- alpha-quartz SiO2 (space group P3221): PBEsol bulk elastic modulus 30 GPa; vs measured: bulk modulus 37.8 GPa (α-quartz, 298 K, adiabatic)
- Sb2Se2Te (space group R3m), +1% biaxial strain in the (0001) plane: PET-OMat-S+D3(BJ) (machine-learned potential) lowest ω_opt(Γ) (< 0 if imaginary) 50.62 cm^-1
- NbCl5 (space group Cmcm, no. 63): r²SCAN+D3(BJ)-ATM E − E(I4/m) 373.8 meV per atom
- VZrCN (space group R3m, no. 160): PBE average DOS within approximately ±0.2 eV of the Fermi level 0.464 states/eV per atom, average band velocity magnitude at EF 3.875 10⁵ m/s
- Pd3Ag3Sn2 (space group Pmm2, no. 25), -0.8% biaxial strain in the (100) plane: r²SCAN average DOS within approximately ±0.2 eV of the Fermi level 0.375 states/eV per atom, ΔE vs. the undeformed cell 1.092 meV per atom, mean in-plane stress (negative in compression) -1.310 GPa
- HfV3O8 (space group Immm, no. 71): MACE-MPA-0 (machine-learned potential) VRH shear modulus G 90.29 GPa, modulus of elasticity (Hill average) 237.9 GPa
- GeSi3O8 (space group Immm), +1.5% shear strain between [010] and [001]: HSE06 theoretical band gap 5.4 eV
- In2AlGaO6 (space group R3, no. 146), -3% biaxial strain in the (0001) plane: SevenNet-0 (machine-learned potential) volume 11 Å³/atom
- Co2NiSi6 (space group I4/mmm, no. 139): MACE-MPA-0 (machine-learned potential) lowest ω_opt(Γ) (< 0 if imaginary) 137.8 cm^-1
- BaSrTi2O6 (space group Cm, no. 8): HSE06 theoretical band gap 3.5 eV; vs measured: Ba0.5Sr0.5TiO3 (alloy, Pm-3m): optical gap 3.05 eV (film, spin-coated at 5500 rpm on Si, annealed at 850 C, Tauc plot from reflectance)
- Li3Ti4Cr2O13 (space group C2/m, no. 12): r²SCAN largest local magnetic moment (spin contribution) 2.490 μ_B
- Ti3Mo3Co7 (space group R3m, no. 160), -1.5% biaxial strain in the (11-20) plane: EAM (force field) ΔE vs. the undeformed cell 5.568 meV per atom, mean in-plane stress (negative in compression) -4.430 GPa
- Al3InN4 (space group Pm-3m): LDA heat of formation -0.9 eV per atom
- B1 ZrN: rev-vdW-DF2 (remark: without LO-TO splitting) highest-frequency Γ mode without LO–TO splitting 494 cm^-1
- In4As3Sb (space group Cm, no. 8), +2% biaxial strain in the (001) plane: HSE06 (remark: doubtful: the gap is so narrow that the bands may be crossed or inverted) theoretical minimum vertical band gap 0.098 eV
- AgCoO2 (space group R-3m, no. 166), +3% shear strain between [0001] and [11-20]: PET-OMat-S+D3(BJ) (machine-learned potential) lowest ω_opt(Γ) (< 0 if imaginary) 93.25 cm^-1
- BiSbS3 (space group Immm, no. 71), at 6 GPa: rev-vdW-DF2 volume 22 Å³/atom
- ScAlGa2N4 (space group R3m, no. 160): PBE mass per unit volume 5.626 g/cm^3, average nearest-neighbour interatomic distance 2.126 Å, lattice parameter a 3.041 Å, cell length c 29.55 Å, average of the 6 shortest interatomic distances from the Al site 2.094 Å
- alpha-W: rev-vdW-DF2 average DOS within approximately ±0.2 eV of the Fermi level 0.466 states/eV per atom, average band velocity magnitude at EF 8.003 10⁵ m/s, VRH shear modulus G 153.7 GPa, modulus of elasticity (Hill average) 395.8 GPa, single-crystal elastic constant C11 530.6 GPa, single-crystal elastic constant C12 201.3 GPa; vs measured: shear modulus 160 GPa (bcc, polycrystal), Young's modulus 400 GPa (bcc), C11 522.4 GPa (bcc, 298 K), C12 204.4 GPa (bcc, 298 K)
- GaAlSb2 (space group P3m1): PBEsol theoretical band gap 0.2 eV
- Ba2SrTi3O9 (space group Pm, no. 6), +1.6% biaxial strain in the (001) plane, other dimensions held: PBE conduction-band effective mass 0.94 mₑ
- Mg3ZnO4 (space group Cmmm, no. 65), -1.6% uniaxial strain along [010]: WC conduction-band effective mass 0.30 mₑ
- In2PSb (space group P3m1), at 3 GPa: PET-MAD-S 1.6 (machine-learned potential) volume 29 Å³/atom
- GeSi7 (space group R3m), -1% biaxial strain in the (0001) plane: CHGNet 0.3.0 (machine-learned potential) ΔE vs. the undeformed cell 1.524 meV per atom, mean in-plane stress (negative in compression) -1.368 GPa